Simulation summary

HSE06 gives the F-Zn pair (FN–ZnGa) in wurtzite GaN (charge 0, spin 1/2, about C1 symmetry, nucleus: Ga with 4 N at 1.94 to 1.95 Å, 3.16 Å from the atom with the most spin) (remark: this charge is never the stable one; the isotropic part lacks core polarization) a smallest-magnitude principal value of the ⁶⁹Ga hyperfine tensor of 73.1 MHz, a ⁶⁹Ga principal hyperfine coupling constant (second largest in magnitude) of 73.6 MHz and a gallium-69 hyperfine parameter along the principal axis of strongest coupling of 83.0 MHz.